formula; space group; method; remark; mixing energy relative to Ti5Tl3 and Ta5Tl3 in the Cmmm structure [meV per atom]
orthorhombic TaTi4Tl3; Cmmm, #65; DFT-r2SCAN; doubtful: it includes the strain energy of another functional's geometry; -68.37
orthorhombic Ta3Ti2Tl3; Amm2, #38; DFT-r2SCAN; doubtful: it includes the strain energy of another functional's geometry; 38.84